Calculated properties

compound; space group; case; method; remark; energy relative to the Fmm2 ordering with 33% unlike pairs [meV per atom]
intermetallic Ca8Pd5AuZn2; Fmm2; Fmm2 ordering, 17% unlike pairs; r2SCAN+SOC; doubtful: it includes the strain energy of another functional's geometry; -0.787